At the r2SCAN level, a Zn atom (bonded to 4 O; 2.78 Å from the defect) at an O vacancy (charge 0; the missing O was bonded to 2 In and 2 Zn; nearest metals In at 1.4 Å, Zn at 1.8 Å, In at 2.4 Å, Zn at 2.8 Å and In at 3.8 Å) in amorphous InGaZnO4 (a-InGaZnO4) (remark: not checked against measurements; a learned potential made the glass; with the core hole its sign may differ) shows a Zn 1s XPS binding energy shift (initial-state approximation) referenced to the mean of all Zn sites in the defect-free film of 0.45 eV and a Zn 1s BE shift (initial state only, same atom, defective minus pristine) of 0.73 eV.